- LaGdO2 [R-3m], (10-14) surface: DFT-r2SCAN E_surf 0.94 J m⁻²
- Sr2CaWO6 [Pmmn], (110) surface: DFT-r2SCAN (remark: perhaps lowered by a distortion) E_surf 0.91 J m⁻²
- dysprosium iridium selenide (Dy₆IrSe₅) [C2/m, monoclinic], (010) surface: DFT-r2SCAN E_surf 0.83 J m⁻²
- magnesium silver arsenide (MgAgAs) [Pnma, orthorhombic], (210) surface: DFT-r2SCAN E_surf 0.60 J m⁻²